Within MEAM (force field), Ti$_7$Ni$_6$ [R-3m, rhombohedral] ((0001) in-plane biaxial strain of -0.75%) is found to have a ΔE vs. the undeformed cell of 1.499 meV atom⁻¹ and an average in-plane normal stress (+ tensile, − compressive) of -2.372 GPa.
Within SevenNet-l3i5 (machine-learned potential), Cu$_2$Al$_5$ [R-3m, rhombohedral] is found to have an average volume per atom of 14.7 Å³ per atom.